First-principles data

adjacent oxygen substituents on two selenium sites of the same plane in free-standing monolayer 2H-MoSe$_{2}$ by HSE06 (remark: not checked against measurements) → binding energy (positive if they attract) (between neutral defects) -0.07 eV
neighbouring Nb_W + F_Se defect pair in a free-standing 2H-WSe$_{2}$ monolayer by HSE06 (remark: not checked against measurements) → binding energy (positive if they attract) (between neutral defects) 1.69 eV